Computed values

We ran transition-state theory on rev-vdW-DF2//r2SCAN+rVV10 (no better than guessing on published processes) on the initial uptake of bis(hexafluoroacetylacetonato)copper with no inhibitor on bare Cu(111) versus methylated amorphous SiO2 (a model of SiOCH), with 2.8 Si-CH3 and 1.4 OH per nm² (precursor at 10 Pa) (remark: this method missed its lab check on sticking probabilities; first steps on ideal surfaces, not a film's selectivity; one patch of a glass that a learned potential made; the slab may have a lower form; this approach missed its lab check on selectivity; uptake on Cu(111) may be too high) and found that its log10 uptake rate on Cu(111) minus log10 uptake rate on SiOCH at 150 °C is 9.4.